With DFT (PBE), we obtain for ordered In0.8Ga0.2P [I-4m2] a cell volume per atom of 25 A^3/atom.
Calculations on Hf2Zr2NbN5 [R3m] (-1.5% biaxial strain in the (0001) plane) with SevenNet-0 (machine-learned potential) yield a cell volume per atom of 12 A^3/atom.